Simulation summary

compound  symmetry  case  method  remark  result  measured
InAlSiO5  Pnma  -  HSE06  -  theoretical least direct gap 4.80 eV  -
HgZnSi2As4  I-4  -  HSE06  -  theoretical least direct gap 1.42 eV; theoretical band gap with spin-orbit coupling 1.32 eV  -
YSb3O6  R-3  -  HSE06  -  theoretical least direct gap 3.80 eV; theoretical band gap with spin-orbit coupling 3.67 eV; density 5.48 g/cm³; energy above competing phases 123 meV/atom  -
claudetite (As2O3)  -  -  HSE06  -  theoretical least direct gap 5.27 eV  band gap = 4.0 eV (monoclinic)
PbCd3Si2O9  P21/c  -  HSE06  -  theoretical least direct gap 2.71 eV; theoretical band gap with spin-orbit coupling 2.64 eV  -
KBa3TaO6  R-3c  -  HSE06  -  theoretical least direct gap 5.04 eV  -
Rb2AgTbCl6  P2_1/c  nonmagnetic calculation  r²SCAN+rVV10  4f levels left out  theoretical least direct gap 4.53 eV  -
MoSiO5  P212121  -  r²SCAN+U+rVV10  -  theoretical least direct gap 2.46 eV  -
SrIn2S4  Pnma  -  HSE06  -  theoretical least direct gap 2.53 eV; theoretical band gap with spin-orbit coupling 2.39 eV  -
MgHfO3  Pna2_1  -  HSE06  -  theoretical least direct gap 6.45 eV; theoretical band gap with spin-orbit coupling 6.42 eV  -
BeB2O4  Cc  -  HSE06  -  theoretical least direct gap 9.92 eV  -
Ba3OTe2  Pnma  -  HSE06  -  theoretical least direct gap 2.62 eV  -
CsTlSrPbF6  Cmcm  -  PBE0  -  theoretical least direct gap 4.13 eV; theoretical band gap with spin-orbit coupling 3.17 eV; density 5.35 g/cm³; energy above competing phases 87 meV/atom  -
VSbO4  C2/c  -  HSE06  -  theoretical least direct gap 2.94 eV  -
BPH  P3m1  -  HSE06  -  theoretical least direct gap 4.24 eV  -
KZn2H5  Pnma  -  HSE06  -  theoretical least direct gap 4.79 eV  -
YCu2ScO4  R-3m  -  HSE06  -  theoretical least direct gap 3.78 eV  -
SbAsSeS2  P2_1/c  -  r²SCAN+D4  -  theoretical least direct gap 1.97 eV  -
Si2AsH4  R-3  -  r²SCANh  -  theoretical least direct gap 4.93 eV; density 0.94 g/cm³; energy above competing phases 26 meV/atom  -
AcNbO4  P2/c  -  HSE06  -  theoretical least direct gap 5.23 eV  -
Ra2MgH2S2  P-4m2  -  HSE06  -  theoretical least direct gap 3.71 eV; theoretical band gap with spin-orbit coupling 3.49 eV; density 5.37 g/cm³; energy above competing phases 123 meV/atom  -
SrFeO4  P2_1/c  -  r²SCANh  -  theoretical least direct gap 2.73 eV; density 4.08 g/cm³; energy above competing phases 145 meV/atom  -
Mg2ZnBeTe4  Pm  -  HSE06  -  theoretical least direct gap 2.09 eV  -
KYMnO4  Pbcm  -  HSE06  -  theoretical least direct gap 1.64 eV  -
La2Mo2O9  P1  -  HSE06  -  theoretical least direct gap 4.15 eV; theoretical band gap with spin-orbit coupling 4.14 eV  -
Li3GeTeSe2  P2_1/c  -  HSE06  -  theoretical least direct gap 2.00 eV; theoretical band gap with spin-orbit coupling 1.97 eV  -
LiSn2O3(OH)3  Cm  -  HSE06  -  theoretical least direct gap 4.97 eV  -
Cs2AuSi  I-42m  -  HSE06  -  theoretical least direct gap 1.25 eV; theoretical band gap with spin-orbit coupling 1.21 eV  -
Ca2BCN  Cmcm  -  HSE06  -  theoretical least direct gap 2.46 eV  -
Mg3CdTeSe3  Cm  -  HSE06  -  theoretical least direct gap 2.81 eV; theoretical band gap with spin-orbit coupling 2.64 eV  -
LaPaO4  I4_1/amd  -  HSE06  -  theoretical least direct gap 4.66 eV; density 8.68 g/cm³; energy above competing phases 39 meV/atom  -
ordered BeTe0.5Se0.5  Pca2_1  -  HSE06  -  theoretical least direct gap 3.30 eV  -